DFT results

r2SCAN meta-GGA predicts that migration of the N interstitial in VSi2 (P6222) (at the highest saddle for diffusion within the (001) plane, N next to 3 Si and 2 V) has a vibrational quantum of N for the lower of two modes orthogonal to the reaction coordinate (rigid host) of 69 meV and a higher N vibrational frequency ħω normal to the jump path in a rigid host lattice of 90 meV.